TaMoN in contact with c-BN(110) by r2SCAN with HSE06 band edges (remark: this method failed its lab check) → n-type barrier height 3.16 eV, p-type barrier height 2.63 eV
Si in place of Ge at the interface of GeO2 on Ge(001), 1.55×10¹⁴ per cm² by HSE06 (remark: energies inside the oxide are probably several eV too high; an idealized interface; this method failed its lab check) → substitutional impurity energy in the bulk of the germanium, referenced to the principal interfacial site 3.79 eV, energy difference between the Ge-substitutional interface site and the main interface site (former minus latter) 0.00 eV, site energy when replacing germanium in the interior of GeO2, with the main interface site taken as zero 0.05 eV
Rh in contact with InP(001) by r2SCAN → interface energy -0.85 J m⁻²
P-62m CaP(10-10) on Pnma CsPbBr3(010) by r2SCAN+rVV10 → interface separation energy 1.28 J m⁻², shortest interatomic distance across the interface 2.64 Å, potential step due to the interface dipole -2.02 eV